Computed values

| Compound | Symmetry | System | Method | Remark | Quadrupole coupling eQVzz/h of ¹¹⁵In [MHz] | Field-gradient asymmetry η | Net spin on the atom (in its Voronoi cell) [electrons] | Net s spin on the atom (in its PAW sphere) [electrons] | Net p spin on the atom (in its PAW sphere) [electrons] | Net d spin on the atom (in its PAW sphere) [electrons] |
|---|---|---|---|---|---|---|---|---|---|---|
| bixbyite In₂O₃ | #206 | Be_In, charge 0, spin 1/2, on the In site with 6 O at a mean 2.19 Å, about C1 symmetry, nucleus: In with 6 O at 2.11 to 2.25 Å, 2.25 Å from the atom with the most spin | HSE06 | a lower, rearranged state exists | 162 | 0.36 | -0.005 | -0.003 | -0.005 | -0.001 |